Computed values

Formula & Case & Method & Remark & Result \\
\hline
monoclinic HfO2(-111) ALD starting surface with 2.3 terminal hydroxyls and 2.3 bridging hydroxyls (OH) per nm² & reaction O-H* + (O)2Hf(NEtMe)2* → (O)3Hf(NEtMe)* + HNEtMe (later ligand exchange; following O-H* + Hf(NEtMe)4 → O-Hf(NEtMe)3* + HNEtMe and then O-H* + O-Hf(NEtMe)3* → (O)2Hf(NEtMe)2* + HNEtMe; the grafted Hf is bonded to three O of the surface), 1.31 nm² cell & ωB97M-V//r²SCAN+rVV10 & r2SCAN+rVV10 missed its lab check on barriers; a lower path may exist; the path ends above the lowest product, and the step's own rise may be far lower & ΔE‡_overall, largest rise from any state to a subsequent one, desorption step included 2.65 eV \\
α-cristobalite SiO2(101) with a surface Cl concentration of 4.9 × 10¹⁴ atoms/cm² & etch step (*O)3SiCl + HF(g) + NH3(g) → (*O)2SiClF + *OH + NH3(g) (HF breaking the Si-O back bond, with NH3 as the proton's relay), 1.63 nm² cell & HSE06-D3(BJ)//r²SCAN+rVV10 with a CCSD(T) cluster correction & r2SCAN+rVV10 missed its lab check on barriers; a better way to the gas may need less & ΔE_overall (maximum of later-state minus earlier-state energy, incl. desorption) 1.06 eV \\
near-surface outward diffusion of atomic N in the Al-terminated NiAl(100) slab & 1.5 N atoms/nm², from its most stable site 2.15 to 4.3 Å deep to that up to 2.15 Å deep & rev-vdW-DF2 & not checked against measurements; run without spin, though it may be magnetic & ZPE-uncorrected overall barrier 0.38 eV; ZPE correction to the activation energy -0.01 eV; attempt frequency at 300 °C 6.7e+12 s⁻¹ \\
GaF3(01-12) (5-fold-coordinated site) & ligand transfer F* + SiCl(CH3)3 → Cl* + SiF(CH3)3, which hands Cl to a top Ga atom (originally bonded to 5 F), 2.01 nm² cell & ωB97M-V//r²SCAN+rVV10 & r2SCAN+rVV10 missed its lab check on barriers; a lower path may exist; a more strongly bound state lies off this path; the ligand ends on another atom & max_(i<j) (Ej − Ei) along the reaction path, including desorption 0.91 eV \\
inward hopping of C atoms at the NiSi(010) surface with Ni/Si termination & axes b < a < c, 1.7 C atoms/nm², from its most stable site on the surface to that up to 2.15 Å deep & r²SCAN+rVV10 on rescaled rev-vdW-DF2 geometries & not checked against measurements; the saddle leads to a state with a displaced host atom & ZPE-uncorrected overall barrier 1.47 eV \\
out-diffusion of nitrogen at the (10-11) face of ruthenium & the most weakly bound atom of an adsorbed layer of 10.6 N atoms/nm² (7 per cell), with the others left on the surface, from its most stable site up to 2.15 Å deep to that on the surface & r²SCAN+rVV10 on rescaled rev-vdW-DF2 geometries & not checked against measurements; the highest saddle may be that of a move along the surface & ZPE-uncorrected overall barrier 1.28 eV \\